First-principles data

Compound; Case; Functional; Remark; Result
isolated neutral As–W atom pair; screened-to-unscreened ratio of the internuclear potential, for the lowest state found; scalar-relativistic r2SCAN; not checked against measurements; "screening function Φ(R = 0.8 Å) 0.0111; screening function Φ(R = 0.9 Å) 0.00763"
amorphous Ga-Zn oxide (Ga:Zn = 1:1); "O atom (bonded to 1 Ga and 2 Zn; 3.65 Å from the defect) at interstitial H (charge -1; as H on metal; nearest metals Ga at 1.6 Å, Zn at 2.4 Å, Ga at 3.0 Å, Ga at 3.2 Å and Zn at 3.3 Å)"; LAK on r2SCAN geometries; "such values missed their lab check; a learned potential made the glass; usually not the lowest form at this charge"; oxygen-17 quadrupolar coupling C_Q 4.83 MHz
otherwise H-covered 4H-SiC(000-1) with bilayer steps; "reaction N2(g) → N2* (addition to dangling bonds; one N atom bonds to each site) at an atom of a step's edge and the lower terrace's nearest (bare Si and bare C), 2.62 nm² cell"; r2SCAN+rVV10; not checked against measurements; energy change on going from the separated reactants to the product -0.66 eV
Ge(111), with one Cl on each top Ge atom; etch step (*Ge)3GeCl + HF(g) → (*Ge)2GeClF + *GeH (HF breaking the Ge-Ge back bond), 1.25 nm² cell; transition-state theory on RPBE//r2SCAN+rVV10; r2SCAN+rVV10 missed its lab check on barriers; "log10 of the reaction rate per free site in s⁻¹ from the gas phase at 1 Torr and 25 °C -43.6; log10 of the reaction rate per free site in s⁻¹ from the gas phase at 1 Torr and 250 °C -23.8; log10 of the reaction rate per free site in s⁻¹ from the gas phase at 1 Torr and 600 °C -13.2"